Computed values

Task: estimate the r²SCAN result for an O atom (bonded to 1 In and 2 Ga; 3.01 Å from the defect) at interstitial H (charge +1; as a hydroxyl; nearest metals In at 2.7 Å, In at 2.7 Å, In at 2.7 Å, Ga at 3.0 Å and In at 3.3 Å) in amorphous In-Ga oxide (In:Ga = 1:1) (remark: such values missed their lab check; a learned potential made the glass).
Answer: quadrupole coupling C_Q of ¹⁷O 4.61 MHz and field-gradient asymmetry η 0.53